DFT results

With optB86b-vdW, we obtain for monolayer ZrS₂ supported by a polar CuGaP₂Se₆ monolayer (√3×√3 on 1×1, rotated 30°, polar layer strained to match, dipole switched from pointing away from ZrS₂ to pointing toward it) (remark: not checked against measurements) a Δ[φ(vacuum above) − φ(vacuum below)] of 0.561 V, a change in valence band offset (ZrS₂ VBM minus polar-layer VBM) of -0.235 eV, a change in the conduction band discontinuity ΔEc (ZrS₂ minus polar layer) of -0.289 eV and a variation of the average electric potential at the ZrS₂ atomic positions, measured from the corresponding polar-layer average of 0.255 V.
Calculations on monolayer ZrS2 on a polar monolayer of α-In2Se3-type Ga2Se3 (1×1 on 1×1 cells, the polar layer strained to fit, as the polar layer's dipole switches from away from ZrS2 to toward it) with r2SCAN+rVV10 (remark: not checked against measurements; rough, as the gap is nearly or fully closed) yield a Δ[φ(vacuum above) − φ(vacuum below)] of 2.212 V.